r2SCAN meta-GGA gives an H atom (of a hydroxyl; nearest O at 0.992 and 1.73 Å; its O has In at 2.18 Å (which has 6 O), In at 2.23 Å (6 O)) at interstitial H (charge -1; as a hydroxyl; nearest metals Zn at 2.6 Å, In at 2.6 Å, In at 2.7 Å, Ga at 3.0 Å and In at 3.4 Å) in amorphous InGaZnO4 (cooled at 270 K/ps) (remark: such values missed their lab check, which had only other elements; a learned potential made the glass; metals trap two of the electrons, and in HSE06 such forms are almost never as stable as charge +1) a ²H NMR quadrupolar coupling parameter C_Q of 0.212 MHz and a quadrupole asymmetry parameter η of 0.12.
LAK on r²SCAN geometries predicts that an H atom (of a hydroxyl; nearest O at 0.991 and 1.78 Å; its O has Ga at 2.05 Å (which has 5 O), In at 2.28 Å (5 O), In at 2.34 Å (6 O)) at interstitial H (charge +1; as a hydroxyl; nearest metals Ga at 2.4 Å, Zn at 2.6 Å, In at 2.6 Å, Ga at 2.7 Å and Zn at 2.9 Å) in amorphous In-Ga-Zn oxide (In:Ga:Zn = 1:3:2) (remark: such values missed their lab check, which had only other elements; a learned potential made the glass) has a ²H NMR quadrupolar coupling parameter C_Q of 0.215 MHz and a quadrupole asymmetry parameter η of 0.10.
r2SCAN meta-GGA predicts that an H atom (of a hydroxyl; nearest O at 0.983 and 1.86 Å; its O has In at 2.11 Å (which has 6 O), In at 2.24 Å (6 O)) at interstitial H (charge -1; as a hydroxyl; nearest metals In at 2.4 Å, In at 2.5 Å, Ga at 2.9 Å, Ga at 2.9 Å and In at 3.1 Å) in amorphous 4:2:3 indium-gallium-zinc oxide (remark: such values missed their lab check, which had only other elements; a learned potential made the glass; it may ionize in a larger cell; metals trap two of the electrons, and in HSE06 such forms are almost never as stable as charge +1; includes a lasting rearrangement of the glass) has a ²H NMR quadrupolar coupling parameter C_Q of 0.240 MHz and a quadrupole asymmetry parameter η of 0.12.